First-principles data

[HSE06 ΔSCF on r2SCAN geometries] amorphous indium gallium oxide with an atomic In:Ga ratio of 1:1, O atom (neighbours Ga at 1.92 Å (which has 4 O), In at 2.12 Å (5 O), In at 2.15 Å (5 O); 2.53 Å from the defect) at an O vacancy (charge 0; the missing O was bonded to 3 Ga; nearest metals Ga at 1.5 Å, Ga at 1.7 Å, Ga at 2.5 Å, In at 3.0 Å and Ga at 3.3 Å) (remark: not checked against measurements; a learned potential made the glass): core-electron binding energy shift ΔCEBE of O 1s from the O mean in the defect-free film = -0.31 eV
[r2SCAN] orthorhombic Hf0.5Zr0.5O2 film between (001)-oriented tungsten electrodes, with 6.0 extra oxygen atoms per square nanometer, W atom (bonded to 1 O at 2.02 Å and 9 W at 2.57 to 3.42 Å; in the electrode's outer plane that the polarization points towards) in a stack (remark: one small model of the interface; the stack has a lower, rebuilt form): net atomic charge of W from Bader analysis of the ground state = 0.36 e